{"formula": "the aqueous conversion of [Fe(C3H5NO2S)(H2O)3]⁺ (octahedral, sextet, ligand bound by 1 amine N, 1 carboxyl O and 1 thiol S) to [Fe(C3H6NO2S)(OH)(H2O)2]⁺ (trigonal bipyramidal, sextet, ligand bound by 1 carboxyl O and 1 thiol S, protonated at amine N)", "case": "balanced by liquid water; ligand, in any protonation state: L-cysteinate", "xc": "r²SCAN-D4/SMD//B3LYP-D4 with no outer waters", "remark": "not checked against measurements; a ligand is largely a radical, so the oxidation state is only formal", "standard Gibbs energy difference (products − reactants) at 25 °C [kJ/mol]": 18.7}
{"formula": "2H-molybdenum diselenide", "sg": "P63/mmc", "case": "titanium dopant on a molybdenum site", "xc": "DD-RSH-CAM", "remark": "this method missed its lab check", "minimum stable charge q_min [e]": -2}
{"formula": "CH3CH(ads) on β-Mo2N(001) (Mo/N-term.)", "xc": "optB88-vdW//rev-vdW-DF2", "remark": "the same calculation in rev-vdW-DF2 missed its lab check", "E_f (vs. CH4(g), H2(g)) [eV]": 1.16}
{"formula": "the reaction CH3C(C)(CH3)NH2* → CH3C(C)CH3* + NH2* on Rh(111)", "xc": "RPBE//rev-vdW-DF2", "remark": "not checked against measurements", "reaction energy relative to isolated adsorbed species, without coadsorbate interactions [eV]": -0.17}